At the DFT-r2SCAN level, tetragonal MgNiTe2 (space group P-4m2, #115) shows a DOS at EF of 0.766 states/eV per atom and a mean Fermi velocity ⟨vF⟩ of 4.028 10⁵ m/s.